[r2SCAN+rVV10] ZrSn3Se8 in P-1, Cl substituting for Se (site 1 of 4), 1 in 16: unit-cell edge length a = 3.824 Å, b lattice parameter = 6.670 Å, cell length c = 13.05 Å, mean dopant-site bond length (CN = 3) = 2.800 Å, per-atom volume change ΔV/V_0 = 0.728 %
[r2SCAN] Ca₆Si₂O in P2₁/c, No. 14, Sr substituting for Ca (Sr_Ca) (site 1 of 3), substituted fraction x = 1/24: unit-cell edge length a = 6.778 Å, b lattice parameter = 6.912 Å, cell length c = 11.81 Å, mean dopant–nearest-neighbour distance = 2.532 Å, per-atom volume change ΔV/V_0 = 1.136 %
[HSE06] ZnBaSe₂ in P4₂/m, No. 84, Ga substituting for Zn (Ga_Zn), substituted fraction x = 1/8: unit-cell edge length a = 7.327 Å, cell length c = 5.374 Å, mean dopant-site bond length (CN = 6) = 2.641 Å, per-atom volume change ΔV/V_0 = 0.801 %
[PBEsol] MnFe2Pt2Ni5 in P4mm, Ga substituting for Ni (site 5 of 5), 10% Ga: unit-cell edge length a = 2.629 Å, cell length c = 17.41 Å, mean dopant-site bond length (CN = 12) = 2.618 Å, per-atom volume change ΔV/V_0 = 1.291 %
[r2SCAN] Al₅InAsSb₅ in P3m1, No. 156, Ge substituting for Al (Ge_Al) (site 1 of 5), substituted fraction x = 1/20: unit-cell edge length a = 4.373 Å, cell length c = 21.30 Å, mean dopant-site bond length (CN = 4) = 2.723 Å, per-atom volume change ΔV/V_0 = 0.435 %
[r2SCAN] K2NbSnO6 in Fm-3m, V substituting for Nb, 1 in 4: unit-cell edge length a = 8.039 Å, mean dopant-site bond length (CN = 6) = 1.876 Å, per-atom volume change ΔV/V_0 = -1.619 %
[r2SCAN] chalcopyrite AlAgS₂, Na substituting for Al (Na_Al), 10% Na doping: unit-cell edge length a = 5.709 Å, cell length c = 10.60 Å, mean dopant-site bond length (CN = 4) = 2.612 Å, per-atom volume change ΔV/V_0 = 1.714 %
[r2SCAN] CoMnV₆ in P4/mmm, No. 123: unit-cell edge length a = 4.107 Å, cell length c = 5.804 Å
[r2SCAN] NbTaO₅ in C2, No. 5: unit-cell edge length a = 12.83 Å, b lattice parameter = 4.880 Å, cell length c = 5.554 Å
[r2SCAN] AgCu4Bi in F-43m, Pd substituting for Cu, 1 in 16: unit-cell edge length a = 7.147 Å, mean dopant-site bond length (CN = 6) = 2.615 Å, per-atom volume change ΔV/V_0 = 1.173 %
[r2SCAN] Zn₇BeTe₈ in Amm2, No. 38, In substituting for Zn (In_Zn) (site 1 of 4), substituted fraction x = 1/14: unit-cell edge length a = 8.624 Å, b lattice parameter = 8.651 Å, cell length c = 12.22 Å, mean dopant-site bond length (CN = 4) = 2.898 Å, per-atom volume change ΔV/V_0 = 2.563 %
[PBEsol] Tb₂Ba₃O₅Cl₂ in I4/mmm, No. 139, Br substituting for Cl (Br_Cl), substituted fraction x = 1/4: unit-cell edge length a = 4.407 Å, cell length c = 24.93 Å, mean dopant-site bond length (CN = 14) = 3.507 Å, per-atom volume change ΔV/V_0 = 1.230 %
[r2SCAN] Ni₄Pd₃PtSi₈ in Pm, No. 6, Al substituting for Ni (Al_Ni) (10-fold site), substituted fraction x = 1/8: unit-cell edge length a = 5.394 Å, b lattice parameter = 6.866 Å, cell length c = 5.882 Å, mean dopant-site bond length (CN = 10) = 2.600 Å, per-atom volume change ΔV/V_0 = 1.993 %
[HSE06+D3] ZrSe₂I₂ in C2/m, No. 12: unit-cell edge length a = 7.294 Å, b lattice parameter = 12.76 Å, cell length c = 7.676 Å, density ρ = 4.991 g/cm3, mean distance to the closest neighbouring atom = 2.648 Å, lattice angle β of the conventional cell = 110.4 degrees
[r2SCAN] Co₈MoW₂Nb in P4̄m2, No. 115, vanadium substituting for W, substituted fraction x = 1/4: unit-cell edge length a = 4.724 Å, cell length c = 6.690 Å, mean dopant-site bond length (CN = 16) = 2.800 Å, per-atom volume change ΔV/V_0 = -0.482 %
[r2SCAN] SnZnMnSe₄ in Imma, No. 74, Cu substituting for Zn (Cu_Zn), substituted fraction x = 1/4: unit-cell edge length a = 7.625 Å, b lattice parameter = 7.788 Å, cell length c = 11.06 Å, mean dopant-site bond length (CN = 4) = 2.436 Å, per-atom volume change ΔV/V_0 = -1.243 %